Computed values

## As1 Ca1 Sc2 Si1 Y1 in P4/nmm
r2SCAN results
formation enthalpy: -0.94 eV atom⁻¹

## Na2Si2O5 (sodium disilicate) in Pbcm
HSE06 results
computed band gap: 6.21 eV

## Ga1 H4 In1 P4 Zn1 in P-42_1m
HSE06 results
remark: or more
largest principal hole effective mass (HSE06): 50 m_0

## Br1 Cl1 O47 Ru11 in P1
HSE06 results
computed E_gap with SO coupling: 2.56 eV

## Al2 C1 S1 in P-4m2
r2SCAN results
ρ_calc: 2.68 g/cm3
E_coh per atom: 5.11 eV atom⁻¹

## intermetallic Mg3Ni5Pt in R-3m
r2SCAN results
mean atomic volume: 13.5 Å³/atom

## Cl2 Cs1 Tb1 Te1 in P4/mbm
HSE06 results
remark: 4f levels left out
computed band gap: 2.37 eV

## MnTi7O16 (manganese titanium oxide) in P2/m
r2SCAN results
bulk elastic modulus: 235 GPa

## La2 O2 Te2 Zn1 in P4_2/nmc
r2SCANh results
computed band gap: 2.59 eV

## YHf2ZrN4 (yttrium hafnium zirconium nitride) in P6_3/mmc, (0001) surface
r2SCAN results
surface energy: 2.20 J/m2

## NaMn3Si3 (sodium manganese silicide) in P6_3/m
r2SCAN results
formation enthalpy: 0.12 eV atom⁻¹

## GaVO4 (gallium vanadate) in P-1
HSE06 results
computed smallest direct band-gap energy Eg,dir: 4.90 eV
ρ_calc: 4.07 g/cm3
E_hull (compound itself excluded from the hull): -9 meV/atom

## SrCu2Al in R-3m
r2SCAN results
bulk elastic modulus: 59 GPa

## As4 Ga2 Si1 Zn1 in I-42m, (101) surface
r2SCAN+rVV10 results
surface energy: 1.09 J/m2

## intermetallic BaPt50 in I4/m
r2SCAN results
shear modulus μ: 48 GPa
E: 135 GPa

## TiCoGe in Pnma
r2SCAN results
highest magnetic moment on any atom: 0.91 μ_B
magnetisation μ0M: 0.24 T
absolute value of the spin polarization at EF: 7 %
energetic preference for ferromagnetism over the lowest-lying alternative ordering: 6 meV per magnetic atom

## Ca2DyNbO6 in Pc, (010) surface, against: GaAs
r2SCAN results
remark: 4f levels left out
ionization potential (semilocal DFT): 6.42 eV
semi-local DFT electron affinity (EA): 2.13 eV

## ThAl4C4 (thorium aluminum carbide) in I4
r2SCAN results
E_hull (compound itself excluded from the hull): -28 meV/atom

## cubic perovskite BaNbO3 in Pm-3m, (100) surface
r2SCAN+rVV10 results
work function φ: 1.96 eV

## intermetallic Y2CoRu in Fm-3m
r2SCAN results
net magnetic moment μ: 0.00 μB/atom

## SrIn2Se4 in Pnma
HSE06 results
computed smallest direct band-gap energy Eg,dir: 1.43 eV
computed E_gap with SO coupling: 1.28 eV

## PbI2 (lead diiodide) in Pnnm
r2SCAN+rVV10 results
ρ_calc: 5.84 g/cm3
E_hull (compound itself excluded from the hull): 42 meV/atom
E_coh per atom: 2.69 eV atom⁻¹
lab value: PbI2 (2H, P-3m1): density 6.16 g/cm³; PbI2 (P-3m1): cohesive energy 1.97 eV per atom

## SrLaGa3O7 (strontium lanthanum gallium oxide) in Cmm2
r2SCAN results
ρ_calc: 5.26 g/cm3
E_hull (compound itself excluded from the hull): -13 meV/atom
E_coh per atom: 5.53 eV atom⁻¹
lab value: SrLaGa3O7 (P-421m): density 5.25 g/cm³ (single crystal, 298 K, approximate, pink Er-doped crystal, specific gravity)

## intermetallic YHfRe4 in P6_3mc, (20-23) surface
r2SCAN results
surface energy: 2.86 J/m2